DFT results

a Si vacancy with added H near the interface of amorphous SiO2 on amorphous InGaZnO4 (1.8 Å into the amorphous SiO2 from interface 1) was studied in TASK (remark: one site in one model; one charge is only metastable; the passivant doesn't stay bonded at the defect; includes a wider rearrangement of the stack; its depth differs with its charge; a broken-symmetry spin state; the same calculation in HSE06 missed its lab check), where its defect level (+3/+2) above EV of a-InGaZnO4 equals -0.65 eV.